DFT results

Q: What does r2SCAN give for the neutral Hf_Sc defect (next to 12 Al and 4 Sc) in Al8HfSc3 (#8) (supercell size: 36 atoms, reference: pure elements)?
A: The formation energy is 0.13 eV.

Task: estimate the HSE06 result for YSr2SbO6 (#14).
Answer: lattice constant a 5.799 Å, lattice constant b 5.857 Å and lattice constant c 10.05 Å

Q: What does r2SCAN give for a (11-20) slab of TlBa2PCl2 (#187) (6.7 Å slab)?
A: The ionization energy is 2.70 eV.

Q: What does r2SCAN give for a (100) slab of AgAuZr6 (#139) (11.2 Å slab)?
A: The surface energy is 1.70 J/m².

Task: estimate the r2SCAN result for a (101) slab of CoRu2Sc3 (#123) (11.9 Å slab).
Answer: work function 3.48 eV

Q: What does SevenNet-l3i5 (machine-learned potential) give for Cu3Li (#166)?
A: The longitudinal speed of sound in a polycrystal is 4.695 km/s, the transverse speed of sound in a polycrystal is 2.290 km/s and the elastic Debye temperature is 335.7 K.

Task: estimate the HISS result for a (11-20) slab of IrLaGe (#194) (6.4 Å slab).
Answer: density of states within about 0.2 eV of the Fermi level 0.819 states/eV per atom

Task: estimate the r2SCAN result for the neutral V_P defect (site 1 of 3) in In8P3As4Sb (#160) (simulation box of 48 atoms) (remark: doubtful).
Answer: net spin moment of the cell 0.000 μB and largest spin moment on one atom 0.000 μB